DFT results

Task: estimate the LDA result for Si-site Se (site 2 of 2) in 4H-SiC in P63mc, no. 186 (substitution level 1/16) (remark: doubtful: it includes the strain energy of another functional's geometry).
Answer: substitution energy 6.47 eV

Q: What does HISS give for tetragonal W4Mn (100) in I4/m, no. 87 (thickness t = 3.4 Å)?
A: The net magnetic moment μ is 0.81 μ_B/atom.

Q: What does WC give for Cd substituting for Nb in cubic perovskite BaNbO3 in Pm-3m (1 in 8)?
A: The DOS within ~0.4 eV of EF is 0.277 states/eV per atom.

Q: What does HISS give for the (11-20) surface of BaYPd2Ga2 in P-3m1 (4.5 Å film) (remark: doubtful: it includes the strain energy of another functional's geometry)?
A: The γ_surf is 0.98 J m-2.

Task: estimate the HSE06 result for a neutral Al-on-Ti antisite (3-fold site) in Ti2MoAlC2 in P63mc (48-atom cell).
Answer: DOS within ~0.4 eV of EF 0.262 states/eV per atom

Q: What does MS2 give for Ca-site In in tetragonal CaBiO2I in I4mm, no. 107 (substitution level 1/5) (remark: doubtful: it includes the strain energy of another functional's geometry)?
A: The substitution energy is 4.46 eV.

Q: What does PBEsol give for Ir-site Pt in rhombohedral Sc4Ir2In in R-3m, no. 166 (substitution level 1/8)?
A: The substitution energy is -0.56 eV.

Q: What does HSE06 give for the (010) surface of AgAlS2 in Pna21 (11.8 Å film)?
A: The EA is 3.56 eV.